Computed values

monoclinic AlAsFeMn in P2_1, no. 4, +2% uniaxial strain along [100]
functional: PBEsol
net magnetization: 0.8 μB per atom

Mn2TlP3 in P-6m2, at 9 GPa
functional: LDA
net magnetization: 0.3 μB per atom

rhombohedral CuGaInO4 in R3m, no. 160, -1% uniaxial strain along [0001]
functional: PBEsol
net magnetization: 0.1 μB per atom

CuCoAl in Pmmm, on the lattice of CuRhAl
functional: r2SCAN
net magnetization: 0.2 μB per atom

orthorhombic FeV in Cmmm, no. 65
functional: PBE+rVV10L
net magnetization: 0.0 μB per atom
observed: FeV (CuZn type, Pm-3m): saturation moment per atom 0.49 μB (0 K, ordered state)

tetragonal CoMnNi6 in P4/mmm, no. 123
functional: PBEsol
net magnetization: 1.1 μB per atom

hexagonal Nb4Se8V in P6_3/mmc, no. 194, at 8 GPa
functional: HSE06
net magnetization: 0.2 μB per atom

monoclinic NaO2V in C2/m, no. 12
functional: PBE+U
net magnetization: 0.5 μB per atom

monoclinic Co2RhRu in Cm, no. 8, +2% biaxial strain in the (010) plane
functional: PBEsol
net magnetization: 0.8 μB per atom

tetragonal Co2Fe3Ni in P4/mmm, no. 123, +1% uniaxial strain along [001]
functional: PBE
net magnetization: 2.0 μB per atom

PbCu3Cr4O12 in R-3
functional: r2SCAN
net magnetization: 0.2 μB per atom

hexagonal MoReS4 in P-6m2, no. 187
functional: r²SCAN+rVV10
net magnetization: 0.2 μB per atom

orthorhombic CoMnPd3Pt3 in Pmm2, no. 25, on the lattice of MnCoPd3Ni3
functional: PW91
net magnetization: 0.9 μB per atom

monoclinic HfO8TaTi2 in Pm, no. 6
functional: PBEsol
net magnetization: 0.1 μB per atom

Cr2O3 in R-3c
functional: rev-vdW-DF2
net magnetization: 0.0 μB per atom

trigonal Co4FeNi in P3m1, no. 156, +1% biaxial strain in the (0001) plane, other dimensions held
functional: optB88-vdW
net magnetization: 1.6 μB per atom

B2 MnNi, +2.4% biaxial strain in the (110) plane
functional: PBEsol
remark: not the ground state
net magnetization: 0.0 μB per atom

alabandite (MnS), on the lattice of MgS
functional: PBE
net magnetization: 2.4 μB per atom

MnPtNi6 in P4/mmm, on the lattice of MnFeNi6
functional: PBEsol
remark: doubtful
net magnetization: 0.7 μB per atom

trigonal BCr2Hf4N in P-3m1, no. 164
functional: PBEsol
net magnetization: 0.5 μB per atom

trigonal Cu2NiPt in P3m1, no. 156
functional: SCAN
net magnetization: 0.3 μB per atom

spinel CdCr2Se4 in Fd-3m, no. 227
functional: WC
net magnetization: 0.9 μB per atom
observed: saturation moment per atom 0.803 μB (spinel)

trigonal ordered VSe0.5Te1.5 in P3m1, no. 156
functional: LDA
net magnetization: 0.2 μB per atom

trigonal F6Na2V in P-31m, no. 162
functional: r2SCAN
net magnetization: 0.1 μB per atom